Computed values

Sc2TcAl in Fm-3m, (111) surface / r2SCAN / WF: 3.36 eV
DyAgSe2 in I41md / HSE06 (remark: 4f levels left out) / calculated E_gap: 1.44 eV